DFT results

We ran r2SCAN+rVV10 on SiH2Cl2 adsorbed on fluorinated MgO(111), with 13.1 bridging F per nm² (coverage 1.09 per nm², intact) and found that its surface preparation energy (distortion to the adsorption geometry) is 0.00 eV, its molecular deformation energy on adsorption is 0.00 eV, its interaction term of the adsorption energy, with adsorbate and surface in their deformed geometries is -0.28 eV, its nonlocal dispersion contribution to the adsorption energy is -0.20 eV, its change in zero-point energy upon adsorption is 0.01 eV and its maximum harmonic frequency of the adsorbate is 2281 cm-1.